At the r2SCAN molecular dynamics level, the recoil ejection of O from the surface of clean (001) surface of monoclinic WO3 (kick along the outward normal to the O atom, which has 1 O-W bond to the surface and is outermost, 1.08 nm² cell at 0 K) (remark: not checked against measurements) shows an estimated asymptotic outward kinetic energy of O for an initial recoil energy of 8.301 eV of 0.26 eV and an estimated asymptotic outward kinetic energy of O for an initial recoil energy of 11.26 eV of 3.28 eV.
At the r2SCAN molecular dynamics level, the recoil ejection of O from the surface of initially bare Al(111), then modified (added O: 14.5 per nm²) (kick along the outward normal to the O atom, which has 3 O-Al bonds to the surface and is outermost, 0.83 nm² cell at 0 K) (remark: not checked against measurements) shows an estimated asymptotic outward kinetic energy of O for an initial recoil energy of 11.43 eV of 1.11 eV and an estimated asymptotic outward kinetic energy of O for an initial recoil energy of 12.44 eV of 2.34 eV.